Calculated properties

- InPdMg3, (001) slab, thickness ≈ 9 Å, indices referred to the ordered cell, Sn substituted for the outermost In: r2SCAN (remark: doubtful) D(E) averaged from about 0.2 eV below to about 0.2 eV above EF 0.272 states/eV per atom
- Ba3ZrTi2O9 [P-3m1], neutral Zr-on-Ba antisite (site 2 of 2), 30-atom cell: r2SCAN (remark: doubtful: the moment doesn't fit the electron count, so bands are partly filled on this k-mesh) M_tot per cell 1.823 μ_B, maximum local spin moment 0.909 μ_B
- GaIn2ScN4 [Cm], cadmium substituting for scandium, sublattice concentration 1/4: SevenNet-l3i5+D3(BJ) (machine-learned potential) substitution energy 4.99 eV
- Mg6RhAg2 [P-3m1], neutral Ag-on-Mg antisite (next to 4 Ag, 7 Mg and 3 Rh), 36-atom cell: PBEsol+DMFT highest long-lived on-site d-electron moment in the paramagnetic (PM) phase 0.041 μ_B, max. d-shell μ_inst 0.910 μ_B
- AlGa2InS6 [C2/c], (001) slab, 12.4 Å thick film: r2SCAN EA 4.69 eV
- Cu2PdHf2 [P4/mbm], (100) slab, 10.2 Å thick film: r2SCAN D(E) averaged from about 0.2 eV below to about 0.2 eV above EF 0.726 states/eV per atom
- GaBaSbF [P4/nmm], (100) slab, 4.8 Å thick film: r2SCAN+D3(BJ)-ATM+SOC (remark: doubtful) D(E) averaged from about 0.2 eV below to about 0.2 eV above EF 0.577 states/eV per atom
- ordered SrTe2.5Se0.5 [Cmm2]: r2SCAN calculated E_gap 0.75 eV
- ScTiCu4Al2 [P4/mmm], neutral Sc-on-Cu antisite, 32-atom cell: PBEsol D(E) averaged from about 0.4 eV below to about 0.4 eV above EF 0.445 states/eV per atom
- Zn3Pt [Pmmn], (100) slab, 4.4 Å thick film: OFR2 work function φ 4.40 eV
- Ga3PdSc2 [P63/mmc]: PBEsol formation energy per atom -0.74 eV per atom
- ordered Ge0.75Si0.25 [C2], neutral silicon antisite on the germanium site (site 5 of 5), 24-atom supercell: r2SCAN mean outward displacement of first-shell atoms from the defect site -0.041 Å, maximum displacement of a host atom from its unrelaxed position 0.072 Å
- Rh3Ru [P63/mmc]: rev-vdW-DF2 (remark: doubtful: it includes the strain energy of another functional's geometry) formation energy per atom 0.04 eV per atom
- hafnium germanate (HfGeO4) [P-421m]: PBEsol lowest optical phonon frequency at Γ (imaginary shown as negative) 85.24 cm^-1
- Ta3NbW2Ru2 [Pmm2], neutral Nb-on-W antisite, 32-atom cell, from the pure elements: PET-OMat-S (machine-learned potential) defect formation energy 0.03 eV
- Al5InSb6 [Pm], tin substituting for antimony (site 6 of 6), sublattice concentration 1/12: PET-OMat-S (machine-learned potential) substitution energy 0.84 eV
- Bi4PtNi3Ti3 [Cm]: HSE06 density 10.14 g/cc, avg. NN distance rNN 2.555 Å, unit cell dimension a 8.579 Å, length of lattice vector b 8.615 Å, unit-cell edge length c 7.322 Å, angle β between the conventional lattice vectors a and c 125.2 °
- SnZr3O8 [Immm]: rigid-ion Morse (force field) excess enthalpy over a mechanical mixture of P42/mnm SnO2 and P42/mnm ZrO2 2.310 meV atom⁻¹
- ordered AlP0.5As0.5 [Pca21], (100) slab, 3.4 Å thick film: SCAN EA 3.73 eV
- Ba4SSe3 [R-3m], (11-20) surface, 4.6 Å film: LDA valence band maximum below the vacuum level 4.20 eV
- PdAu3In2 [C2/m]: PBEsol D(E) averaged from about 0.4 eV below to about 0.4 eV above EF 0.310 states/eV per atom, isotropic shear modulus μ (Hill approximation) 19.38 GPa, Young's modulus E in the Hill approximation 54.88 GPa, isotropic Poisson ratio (VRH) 0.416, longitudinal sound velocity vl (polycrystalline) 3.091 km s⁻¹, polycrystalline transverse sound velocity 1.171 km s⁻¹
- Zn2Co3Nb2 [R-3m], (0001) slab, 12.6 Å thick film: r2SCAN magnetic moment per atom 0.15 μB/atom
- Mg5SrSe5S [Cm]: HSE06 cell volume per atom 21.5 A^3/atom
- In2ZnLa3 [P-3m1], (10-10) slab, 14.1 Å thick film: r2SCAN D(E) averaged from about 0.2 eV below to about 0.2 eV above EF 0.859 states/eV per atom